r2SCAN predicts that hexagonal Cs₄Na₂PAs in P-6m2 has a hole mass (harmonic mean over directions) of 2.659 m_e.
OFR2 predicts that WPt5Al4 in P4/mmm has a density of states within about 0.2 eV of the Fermi level of 0.523 states/eV per atom.
r2SCAN predicts that cubic MgScCuZn in F-43m has a volume of 16.7 Å³ per atom.
PET-MAD-S 1.6 (machine-learned potential) predicts that cubic double perovskite Ba₂ScTaO₆ has a lowest optical phonon at the zone centre (negative if imaginary) of 102.6 cm⁻¹.
PET-OMAD-S (machine-learned potential) predicts that orthorhombic Ba₂MgCd₃Ge₄ in C222 ((001) plane strained biaxially by +1%) has a volume of 24.5 Å³ per atom.
rVV10 predicts that trigonal WPtS₃Te in P3m1 has a bulk modulus of 46 GPa.
HISS predicts that orthorhombic Fe₆Al₃VSi₂ in Cmmm has a density of states within about 0.4 eV of the Fermi level of 0.268 states/eV per atom.
r2SCAN+D4 predicts that tetragonal Ga₂SiS in I-42d (remark: doubtful) has a hole mass (harmonic mean over directions) of 0.721 m_e.
r2SCAN predicts that Lu2RhNi in P4/mmm has a formation energy of -0.72 eV per atom.
r2SCAN+rVV10 gives Z phase (TaCrN) a volume of 11.0 Å³ per atom.
HSE06 gives monoclinic Cs₂KCo₃Se₆ in C2/m ((100) in-plane biaxial strain of +2.4%, no out-of-plane cell relaxation) a computed band gap of 1.45 eV.
LDA predicts that tetragonal Zr₃MoRu₂ in P4/mmm has a density of states within about 0.2 eV of the Fermi level of 0.694 states/eV per atom.